Computed values

Calculations on an interstitial Ni atom in GaN (charge +2, spin 1, about C3v symmetry, nucleus: Ga with 4 N at 1.91 to 2.01 Å and 1 Ni at 2.63 Å, 2.63 Å from the atom with the most spin, mean of 3 alike) with DD-PBE0 on HSE06 geometries (remark: the isotropic part lacks core polarization) yield an isotropic ⁶⁹Ga hyperfine coupling a of -5.20 MHz and an axial ⁶⁹Ga hyperfine coupling b (A∥ = a + 2b) of 0.80 MHz.